Simulation summary

When an O atom (bonded to 3 In and 1 Zn; 3.85 Å from the defect) at interstitial H (charge -1; as a hydroxyl; nearest metals In at 2.6 Å, In at 2.7 Å, In at 2.7 Å, In at 3.0 Å and In at 3.1 Å) in indium zinc oxide (amorphous, 5 In per 1 Zn) is calculated with DFT-r2SCAN (remark: not checked against measurements; a learned potential made the glass; it may ionize in a larger cell; metals trap two of the electrons, and in HSE06 such forms are almost never as stable as charge +1; includes a lasting rearrangement of the glass; without the cell's charged background, about 0.2 eV higher per unit of positive charge; with the core hole its sign may differ), the initial-state O 1s core-level shift (CLS) from the mean O binding energy in the defect-free film is -0.14 eV and the initial-state oxygen 1s core-electron binding energy minus that of the same atom without the defect is -0.05 eV.

We ran RPBE on r2SCAN geometries on Y_Ru in a-Ru₅₀Ti₅₀ (mean of the per-site values) (remark: not checked against measurements; a learned potential made the glass) and found that its ΔE_sub, reference: bulk Y, bulk Ru is 1.53 eV.